{"formula": "UO2", "sg": "Pnma", "xc": "DFT (r2SCAN)", "magnetic moment per atom [Bohr magnetons per atom]": 0.67}
{"formula": "HgInGaSe4", "sg": "I-4", "xc": "HSE06+D3", "calculated energy band gap [eV]": 1.71}
{"formula": "ZnBeFe4V2", "sg": "R-3m, no. 166", "xc": "DFT-PBEsol", "maximum magnetic moment on an individual atom [Bohr magnetons]": 0.62, "saturation magnetization [T]": 0.23, "Fermi-level spin polarization magnitude [%]": 80}
{"formula": "Cu3CsSe2", "sg": "P-3m1, no. 164", "xc": "hybrid DFT (HSE06)", "calculated E_g^dir [eV]": 2.52}
{"formula": "AuPd4NiFe2", "sg": "P4/mmm, no. 123", "xc": "DFT (r2SCAN)", "volume per atom [Å3/atom]": 14.2}
{"formula": "Ba3Tl4O5", "sg": "R3m, no. 160", "case": "start: r²SCAN", "xc": "G0W0 from r2SCAN", "G0W0-corrected r2SCAN minimum direct band gap [eV]": 2.60, "E_g,dir − E_g (G0W0 on r2SCAN) [eV]": 0.00}
{"formula": "CuRhBa2Ge2", "sg": "P2_1, no. 4", "xc": "DFT-PBE", "magnetic moment per atom [Bohr magnetons per atom]": 0.00}
{"formula": "Ba2SnTe3", "sg": "Imm2", "xc": "hybrid DFT (HSE06)", "calculated energy band gap [eV]": 1.44}